First-principles data

Formula  Space group  Functional  Atomic volume [A^3/atom]
Ga5As4  I-4m2  r2SCAN+rVV10  22.7
Cs4AsF3  Cmcm  r2SCAN+rVV10  29.2